DFT results

LDA run on antiperovskite Sr3SnO (Pm-3m), -2.4% biaxial strain in the (001) plane finished: frequency of the lowest Γ-point optical mode (negative values denote imaginary frequencies) = 81.29 cm^-1
r²SCAN run on GaYCO (R-3m), cell parameters taken from YAlCO finished: frequency of the lowest Γ-point optical mode (negative values denote imaginary frequencies) = 92.26 cm^-1